{"formula": "La3Pt4(10-11) surface", "sg": "R-3", "case": "outermost layer La, subsurface Pt and Pt", "xc": "DFT-r2SCAN", "E_vac − E_F [eV]": 2.8}
{"formula": "BiMnO3", "sg": "C2/c", "case": "(110) surface, ending in O over Bi, O and O", "xc": "DFT-r2SCAN", "E_vac − E_F [eV]": 4.8}
{"formula": "CuIrMg3PdY3(0001) surface", "sg": "P-6", "case": "outermost layer Y3Cu, subsurface Mg3IrPd", "xc": "DFT-r2SCAN", "E_vac − E_F [eV]": 3.1}
{"formula": "Rh5Ta4(301) surface", "sg": "I4/mmm", "case": "outermost layer Ta, subsurface Ta2Rh5", "xc": "DFT-r2SCAN", "E_vac − E_F [eV]": 4.8}
{"formula": "Ba2IrPtZn6(100) surface", "sg": "Fm-3m", "case": "outermost layer Ba2Zn2, subsurface IrPtZn4", "xc": "DFT-r2SCAN", "E_vac − E_F [eV]": 3.0}
{"formula": "AuGePd5(100) surface", "sg": "P4/mmm", "case": "outermost layer half a plane of Pd2Au, subsurface Pd3Ge", "xc": "DFT-r2SCAN", "E_vac − E_F [eV]": 4.8}
{"formula": "In3S2Se2(100) surface", "sg": "C2/m", "case": "outermost layer S, subsurface In", "xc": "r2SCAN+rVV10", "E_vac − E_F [eV]": 4.4}
{"formula": "As2EuMn2(10-12) surface", "sg": "P-3m1", "case": "outermost layer Eu, subsurface Mn", "xc": "DFT-r2SCAN", "E_vac − E_F [eV]": 2.6}
{"formula": "SrAg5", "sg": "P6/mmm", "case": "(10-11) surface, ending in half a plane of Ag over Ag and SrAg2", "xc": "DFT-r2SCAN", "E_vac − E_F [eV]": 3.8}
{"formula": "W2MnB2", "sg": "P4/mbm", "case": "(110) surface, ending in W over 2 Mn", "xc": "DFT-r2SCAN", "E_vac − E_F [eV]": 4.6}
{"formula": "AgMgZr2(001) surface", "sg": "P4mm", "case": "outermost layer Ag, subsurface Zr", "xc": "DFT-r2SCAN", "E_vac − E_F [eV]": 3.7}
{"formula": "Au2Sr3(10-10) surface", "sg": "R-3", "case": "outermost layer Sr2Au, subsurface Au", "xc": "DFT-r2SCAN", "E_vac − E_F [eV]": 2.7}
{"formula": "AlNTi2(10-11) surface", "sg": "R3m", "case": "outermost layer Al, subsurface Ti", "xc": "DFT-r2SCAN", "E_vac − E_F [eV]": 4.5}
{"formula": "TaW7", "sg": "Im-3m", "case": "(100) surface, ending in half a plane of W over TaW3", "xc": "DFT-r2SCAN", "E_vac − E_F [eV]": 3.7}
{"formula": "AsMgPd5(100) surface", "sg": "P4/mmm", "case": "outermost layer MgPd2, subsurface Pd3As", "xc": "DFT-r2SCAN", "E_vac − E_F [eV]": 4.3}
{"formula": "Al3C6Zr4(10-10) surface", "sg": "P6_3/mmc", "case": "outermost layer Zr4C2, subsurface Zr2Al3C5", "xc": "DFT-r2SCAN", "E_vac − E_F [eV]": 3.7}
{"formula": "Co23B6", "sg": "Fm-3m", "case": "(100) surface, ending in B over 4 Co", "xc": "DFT-r2SCAN", "E_vac − E_F [eV]": 4.5}
{"formula": "LuRh2 Laves phase(100) surface", "case": "outermost layer half a plane of Rh, subsurface Lu", "xc": "DFT-r2SCAN", "E_vac − E_F [eV]": 3.9}
{"formula": "CuGePSe(10-11) surface", "sg": "R3m", "case": "outermost layer half a plane of Ge, subsurface P", "xc": "DFT-r2SCAN", "E_vac − E_F [eV]": 5.3}
{"formula": "AgCuO4Sr2(100) surface", "sg": "P4/mmm", "case": "outermost layer half a plane of SrAg, subsurface 2 O", "xc": "DFT-r2SCAN", "E_vac − E_F [eV]": 2.4}
{"formula": "O32TaTi15(100) surface", "sg": "P-4m2", "case": "outermost layer Ti4O8, subsurface Ti4O8 and Ti4O8", "xc": "r2SCAN+U", "E_vac − E_F [eV]": 4.2}
{"formula": "Ba2IrCuAl4", "sg": "Amm2", "case": "(001) surface, ending in half a plane of Ba over 2 Al and Cu", "xc": "DFT-r2SCAN", "E_vac − E_F [eV]": 2.0}
{"formula": "GaMnNi2(001) surface", "sg": "I4/mmm", "case": "outermost layer 2 Ni, subsurface MnGa", "xc": "DFT-r2SCAN", "E_vac − E_F [eV]": 4.5}
{"formula": "ScAg2In", "sg": "Fm-3m", "case": "(100) surface, ending in ScIn over 2 Ag", "xc": "DFT-r2SCAN", "E_vac − E_F [eV]": 3.8}
{"formula": "Fe6Ge4Zr(10-11) surface", "sg": "R-3m", "case": "outermost layer Zr, subsurface Fe", "xc": "DFT-r2SCAN", "E_vac − E_F [eV]": 3.4}
{"formula": "YRu2Zn20", "sg": "Fd-3m", "case": "(111) surface, ending in Y over 3 Zn", "xc": "DFT-r2SCAN", "E_vac − E_F [eV]": 3.8}
{"formula": "Al5Ga4(110) surface", "sg": "Cmmm", "case": "outermost layer Ga, subsurface Al", "xc": "DFT-r2SCAN", "E_vac − E_F [eV]": 4.1}
{"formula": "Ge3RhSr(101) surface", "sg": "I4mm", "case": "outermost layer half a plane of Sr, subsurface Ge and Ge", "xc": "DFT-r2SCAN", "E_vac − E_F [eV]": 2.7}
{"formula": "Y5Al", "sg": "P4/mmm", "case": "(101) surface, ending in Y over Y and YAl", "xc": "DFT-r2SCAN", "E_vac − E_F [eV]": 3.0}
{"formula": "NaNbS2(10-14) surface", "sg": "P6_3/mmc", "case": "outermost layer S, subsurface S", "xc": "DFT-r2SCAN", "E_vac − E_F [eV]": 3.5}
{"formula": "Ag2Ca(001) surface", "sg": "Imma", "case": "outermost layer 2 Ag, subsurface Ca", "xc": "DFT-r2SCAN", "E_vac − E_F [eV]": 3.9}
{"formula": "O2TeU2(001) surface", "sg": "I4/mmm", "case": "outermost layer half a plane of Te, subsurface U", "xc": "DFT-r2SCAN", "E_vac − E_F [eV]": 4.2}